Calculated properties

Task: estimate the r2SCAN+rVV10 result for Ca₂YSe₃ (No. 164).
Answer: bare intraband plasma frequency ħω_p 3.29 eV, minimum principal-axis bare plasma energy ħω_p,min 1.59 eV, lowest plasmon excitation energy 1.73 eV, interband absorption onset energy 0.92 eV, width of the transparency window above the plasmon 1.58 eV and solar absorptance of an opaque sample 63 %

Q: What does hybrid DFT (HSE06) give for K2Ni2US4 (C2/m)?
A: The computed minimum direct energy gap is 1.79 eV.

Task: estimate the DFT (r2SCAN) result for La6YGa2 (C2/m).
Answer: cell volume per atom 32 Å3/atom

Task: estimate the DFT (r2SCAN) result for Ca₂FeGe₂ (No. 12).
Answer: number of 3d electrons per iron atom in filled states 6.7, iron 3d band centre (filled states only, Fermi level at zero) -2.74 eV, number of 4s electrons per germanium atom in filled states 1.6, germanium 4s band centre (filled states only, Fermi level at zero) -8.39 eV, number of 4p electrons per germanium atom in filled states 3.7 and germanium 4p band centre (filled states only, Fermi level at zero) -2.18 eV

Q: What does DFT (r2SCAN) give for CaB₂S₃O₁₃ (No. 11)?
A: The Ca-site Vzz is 2.26 ×10²¹ V/m², the asymmetry parameter η of the Ca EFG tensor is 0.41, the Ca quadrupolar coupling constant CQ (absolute value) is 2.23 MHz, the position of the highest-frequency peak in the calcium NQR spectrum is 0.470 MHz, the B-site Vzz is -0.76 ×10²¹ V/m² and the asymmetry parameter η of the B EFG tensor is 0.15.

Q: What does DFT (r2SCAN) give for Ba₂HCl₂F (No. 129)?
A: The me* (∥ ab) is 0.49 mₑ and the electron m* (∥ c) is 2.4 mₑ.

Q: What does DFT (r2SCAN) give for Ca₅Al₂Bi (No. 140)?
A: The Al-site Vzz is 1.64 ×10²¹ V/m², the asymmetry parameter η of the Al EFG tensor is 0.64, the Al quadrupolar coupling constant CQ (absolute value) is 5.83 MHz, the position of the highest-frequency peak in the aluminum NQR spectrum is 1.64 MHz, the Bi-site Vzz is -2.46 ×10²¹ V/m² and the asymmetry parameter η of the Bi EFG tensor is 0.00.

Task: estimate the DFT (r2SCAN) result for the Mössbauer signal from 193Ir nuclei in Ir₂CuB₂ (No. 139).
Answer: isomeric shift of iridium referred to Ir metal 0.17 mm/s